Simulation summary

| compound | space group | system | theory | remark | result |
|---|---|---|---|---|---|
| HfZr5N6 | P-6m2 | Sc substituting for Zr (site 1 of 3), 1 in 20 | r2SCAN meta-GGA | - | lattice constant a 3.176 Å; unit-cell parameter c 16.43 Å; average distance from the dopant site to its 6 nearest neighbors 2.293 Å; volumetric strain based on volume per atom -0.223 % |
| Bi2Sb2S3Te3 | Pm | - | PET-OMAD-S+D3(BJ) (machine-learned potential) | - | G_H 19.95 GPa; Young's modulus E in the Hill approximation 50.96 GPa; isotropic Poisson ratio (VRH) 0.277 |
| kesterite Cu2ZnGeS4 | I-4 | Ni substituting for Cu (site 2 of 2), 12.5% Ni | r2SCAN+rVV10 | - | M_tot per cell 1 μB; largest atomic spin magnetic moment 0.882 μB |
| double perovskite OsScCa2O6(010) | - | 5.6 Å thick | HSE06 hybrid DFT | not the ground state | net magnetization 0.3 μB per atom |
| Mo2WCr3C6 | P3m1 | neutral molybdenum-site vacancy (V_Mo) (site 1 of 2), 48-site supercell, all Δμ = 0 relative to the elemental phases | rev-vdW-DF2 | doubtful: it includes the strain energy of another functional's geometry | formation energy 5.7 eV |
| MnCs2Br6 | Fm-3m | - | HISS | - | theoretical energy band gap 1.4 eV |
| CdAu2O4 | I41/a | - | MACE-MPA-0 (machine-learned potential) | - | ΔH_f -0.6 eV atom⁻¹ |
| In3Au4Pd2 | - | thin film exposing the (001) face, thickness: approx. 8 Å, indexing: ordered cell, substitution: Sn for outermost In | sX-LDA | - | theoretical energy band gap 0.0 eV |
| Ga6CoBa | P4/mmm | cobalt-site ruthenium (Ru_Co), 1 in every 4 substituted | HSE06 hybrid DFT | - | ΔE_sub -0.8 eV |
| Sc10Ge4N3 | I4/mmm | neutral N vacancy (site 2 of 2), 34-atom cell, from the pure elements | HSE06 hybrid DFT | doubtful: it includes the strain energy of another functional's geometry | formation energy 4.4 eV |
| RuCoGaGe | F-43m | (110) surface, 8.3 Å film | r2SCAN+rVV10 | - | work function 4.9 eV |
| In2Se(0001) | P63/mmc | 22.5 Å thick | DFT-LDA | - | work function 3.8 eV |